First-principles data

Task: estimate the DFT-r2SCAN result for ScIr$_{4}$CuGa$_{2}$ (P4/mmm).
Answer: average Bader charge of Sc 1.61 e, average Bader charge of Ir -0.86 e, average Bader charge of Cu 0.33 e and average Bader charge of Ga 0.76 e

Task: estimate the DFT-r2SCAN result for Sr$_{4}$Zr$_{3}$TiO$_{12}$ (P$\bar{1}$).
Answer: average Bader charge of Sr 1.62 e, average Bader charge of Zr 2.64 e, average Bader charge of Ti 2.36 e and average Bader charge of O -1.40 e

Task: estimate the DFT-r2SCAN result for Hf$_{3}$Zn$_{2}$Ga$_{4}$ (C2/m).
Answer: average Bader charge of Hf 1.31 e, average Bader charge of Zn -0.47 e and average Bader charge of Ga -0.75 e

Q: What does DFT-r2SCAN give for Ta$_{4}$Ru$_{2}$N (Fd$\bar{3}$m)?
A: The average Bader charge of Ta is 1.25 e, the average Bader charge of Ru is -1.57 e and the average Bader charge of N is -1.86 e.

Q: What does r²SCAN+rVV10 give for KCeTe$_{2}$ (R$\bar{3}$m)?
A: The average Bader charge of K is 0.80 e, the average Bader charge of Ce is 1.72 e and the average Bader charge of Te is -1.26 e.

Task: estimate the DFT-r2SCAN result for PdPt$_{2}$Bi (Imma).
Answer: average Bader charge of Pd -0.01 e, average Bader charge of Pt -0.46 e and average Bader charge of Bi 0.92 e

Task: estimate the DFT-r2SCAN result for SrPbGeO$_{4}$ (P2$_{1}$2$_{1}$2$_{1}$).
Answer: average Bader charge of Sr 1.65 e, average Bader charge of Pb 1.34 e, average Bader charge of Ge 2.40 e and average Bader charge of O -1.35 e

Task: estimate the DFT-r2SCAN result for rhombohedral NdOF.
Answer: average Bader charge of Nd 2.27 e, average Bader charge of O -1.41 e and average Bader charge of F -0.85 e

Task: estimate the DFT-r2SCAN result for Zr2Pd9In (I4mm).
Answer: average Bader charge of Zr 1.81 e, average Bader charge of Pd -0.49 e and average Bader charge of In 0.78 e

Task: estimate the DFT-r2SCAN result for Y$_{2}$MgRh$_{4}$Ga$_{3}$ (P$\bar{4}$m2).
Answer: average Bader charge of Y 1.81 e, average Bader charge of Mg 1.51 e, average Bader charge of Rh -1.35 e and average Bader charge of Ga 0.08 e

Q: What does r²SCAN+rVV10 give for Ba2LaGaS5 (P-1)?
A: The average Bader charge of Ba is 1.51 e, the average Bader charge of La is 1.91 e, the average Bader charge of Ga is 1.23 e and the average Bader charge of S is -1.23 e.

Q: What does r²SCAN+rVV10 give for MnTeS (P3m1)?
A: The average Bader charge of Mn is 1.09 e, the average Bader charge of Te is -0.23 e and the average Bader charge of S is -0.85 e.